low-density non-crystalline InGaZnO$_{4}$ (mass density 5.24 g/cm³), O atom (bonded to 1 In, 1 Ga and 1 Zn at 1.83 to 2.05 Å), defect-free quenched configuration #8; HSE06 on r²SCAN geometries (remark: such values missed their lab check; a learned potential made the glass); oxygen-17 quadrupolar coupling C_Q 4.87 MHz